Simulation summary

With r2SCAN, we obtain for cubic Al7 Au1 Sc8 (space group Fd-3m, no. 227) (far pair) a shortest distance between the two Au atoms of 5.857 Å.